Calculations on TaNbC2 [P-6m2] (+2% uniaxial strain along [11-20]) with PET-OMat-S (machine-learned potential) yield a strain energy per atom of 0.697 meV atom⁻¹ and a uniaxial stress (+ tensile, − compressive) of 1.048 GPa.

With MACE-MPA-0 (machine-learned potential), we obtain for GaAlO₃ [#161] (+1% uniaxial strain along [1-100], other dimensions held) a strain energy per atom of 1.159 meV atom⁻¹ and a uniaxial stress (+ tensile, − compressive) of 3.945 GPa.

With GGA-PBEsol, we obtain for InGaPAs [#156] (-2.4% biaxial strain in the (0001) plane) a strain energy per atom of 12.70 meV atom⁻¹ and an average in-plane stress (σxx + σyy)/2 (tensile > 0) of -3.607 GPa.

With GGA-PBEsol, we obtain for tiemannite (HgSe) (+1.5% biaxial strain in the (001) plane, other dimensions held) a strain energy per atom of 4.113 meV atom⁻¹ and an average in-plane stress (σxx + σyy)/2 (tensile > 0) of 1.500 GPa.

Calculations on In2GaAsSb2 [Imm2] (+2.4% biaxial strain in the (010) plane) with PET-OMat-S (machine-learned potential) yield a strain energy per atom of 9.356 meV atom⁻¹ and an average in-plane stress (σxx + σyy)/2 (tensile > 0) of 1.914 GPa.

With GGA-PBE, we obtain for Pb₄SnSe₅ [#139] (-2% biaxial strain in the (001) plane) a strain energy per atom of 10.20 meV atom⁻¹ and an average in-plane stress (σxx + σyy)/2 (tensile > 0) of -2.838 GPa.

With MACE-MPA-0 (machine-learned potential), we obtain for InGa3P2As2 [Pmm2] (+0.5% biaxial strain in the (001) plane) a strain energy per atom of 0.344 meV atom⁻¹ and an average in-plane stress (σxx + σyy)/2 (tensile > 0) of 0.460 GPa.

Calculations on Pb6S5Se [C2/m] (+3% biaxial strain in the (001) plane, other dimensions held) with PET-OMat-S (machine-learned potential) yield a strain energy per atom of 16.56 meV atom⁻¹ and an average in-plane stress (σxx + σyy)/2 (tensile > 0) of 2.985 GPa.